{"formula": "KPd2H", "sg": "Fd-3m", "xc": "r2SCAN meta-GGA", "volumetric mass density [g/cm³]": 6.104, "average nearest-neighbor distance ⟨dNN⟩ [Å]": 2.180, "length of lattice vector a [Å]": 8.196, "K-site bond length averaged over the 20 nearest neighbours [Å]": 3.458}
{"formula": "tetragonal HfTaRh₆", "sg": "P4/mmm", "xc": "r2SCAN meta-GGA", "volumetric mass density [g/cm³]": 13.79, "average nearest-neighbor distance ⟨dNN⟩ [Å]": 2.723, "length of lattice vector a [Å]": 5.498, "c lattice constant [Å]": 3.891, "Ta-site bond length averaged over the 12 nearest neighbours [Å]": 2.734}